Computed values

Within GGA-PBEsol, ordered Hf0.5Zr0.5O2 [P21, no. 4] is found to have a shortest interatomic distance d_min of 2.031 Å.
TiSiGe [P2/c, no. 13] was studied in GGA-PBEsol, where its shortest interatomic distance d_min equals 2.490 Å.
HfSnO4 [C2/m] was studied in r²SCAN, where its shortest interatomic distance d_min equals 2.035 Å.
Cd3Zn2S5 [Cm] was studied in GGA-PBEsol, where its shortest interatomic distance d_min equals 2.318 Å.
Within GGA-PBEsol, ordered Zr0.5Ti0.5O2 [C2/m, no. 12] is found to have a shortest interatomic distance d_min of 1.920 Å.
Within GGA-PBE, ZnBe3STeSe2 [Cm, no. 8] is found to have a shortest interatomic distance d_min of 2.180 Å.
ZrTi2N3 [C2/m] was studied in r²SCAN, where its shortest interatomic distance d_min equals 2.115 Å.
Within r²SCAN, ZnSn2O3 [C2/m, no. 12] is found to have a shortest interatomic distance d_min of 2.061 Å.
SnHfZn2O6 [P21/c, no. 14] was studied in GGA-PBEsol, where its shortest interatomic distance d_min equals 2.001 Å.
Within GGA-PBE, Al2Ga2InAs5 [Cm, no. 8] is found to have a shortest interatomic distance d_min of 2.471 Å.
FeRbS2 [C2/c, no. 15] was studied in GGA-PBEsol, where its shortest interatomic distance d_min equals 2.130 Å.
ordered W0.5Mo0.5Si2 [C2/m, no. 12] was studied in GGA-PBE, where its shortest interatomic distance d_min equals 2.602 Å.
Within GGA-PBE, CoPtSi2 [P21] is found to have a shortest interatomic distance d_min of 2.318 Å.
ordered NbAs0.5P0.5 [Pc, no. 7] was studied in GGA-PBE, where its shortest interatomic distance d_min equals 2.561 Å.
ordered Ga0.2Al0.8N [C2/m, no. 12] was studied in GGA-PBE, where its shortest interatomic distance d_min equals 2.026 Å.
Within GGA-PBE, ordered Sb2Se1.5Te1.5 [C2/m, no. 12] is found to have a shortest interatomic distance d_min of 2.781 Å.
As2Sb2S3Te3 [C2/m] was studied in GGA-PBE, where its shortest interatomic distance d_min equals 2.425 Å.
ordered Ge0.5Si0.5O2 [P21, no. 4] was studied in r²SCAN, where its shortest interatomic distance d_min equals 1.602 Å.
Ni3Sn2Sb2 [C2/m] was studied in GGA-PBE, where its shortest interatomic distance d_min equals 2.562 Å.
AuCoC2Se2 [Pc, no. 7] was studied in GGA-PBE, where its shortest interatomic distance d_min equals 1.952 Å.
RuRh [C2/m] was studied in GGA-PBE, where its shortest interatomic distance d_min equals 2.674 Å.
Sn4Ni3 [C2/m, no. 12] was studied in GGA-PBE, where its shortest interatomic distance d_min equals 2.556 Å.
ordered CoGe0.5Si0.5 [P21, no. 4] was studied in r²SCAN, where its shortest interatomic distance d_min equals 2.301 Å.
ordered Sc0.6Al0.4N [C2/m, no. 12] was studied in GGA-PBEsol, where its shortest interatomic distance d_min equals 2.077 Å.